Cu$_{3}$Mg$_{2}$In$_{3}$Si$_{4}$S$_{16}$ (P-4); DFT (r2SCAN); shear modulus: 22 GPa; Young's modulus: 56 GPa
PaCo$_{4}$In (F-43m); DFT (r2SCAN); shear modulus: 50 GPa; Young's modulus: 135 GPa
HfZrFe$_{4}$Si$_{2}$ (P4/mmm); DFT (r2SCAN); shear modulus: 132 GPa; Young's modulus: 330 GPa
Sc$_{2}$Ti$_{3}$Si$_{4}$ (Pnma); DFT (LDA); shear modulus: 90 GPa; Young's modulus: 221 GPa
LaCu2O4 (C2/c); r²SCAN+U+rVV10; shear modulus: 52 GPa; Young's modulus: 141 GPa
SiTeS (Cc); r²SCAN+rVV10; shear modulus: 16 GPa; Young's modulus: 40 GPa
PtAlSi (F-43m); DFT (r2SCAN); shear modulus: 42 GPa; Young's modulus: 117 GPa
Mg$_{2}$Be$_{3}$(PO$_{4}$)$_{3}$(OH)·6H$_{2}$O (P6$_{3}$); DFT (r2SCAN); shear modulus: 39 GPa; Young's modulus: 97 GPa
CaC$_{2}$S$_{2}$O$_{6}$F$_{6}$ (R-3); r²SCAN+rVV10; shear modulus: 6 GPa; Young's modulus: 15 GPa
CuGa3Te5 (P213); r²SCAN+rVV10; shear modulus: 20 GPa; Young's modulus: 49 GPa
Sc$_{2}$HfSiO$_{4}$(AsO$_{4}$)$_{2}$ (Imma); DFT (r2SCAN); shear modulus: 86 GPa; Young's modulus: 222 GPa
Cs$_{6}$Pb$_{6}$Ti$_{4}$Si$_{2}$O$_{21}$ (P-31m); DFT (r2SCAN); shear modulus: 20 GPa; Young's modulus: 50 GPa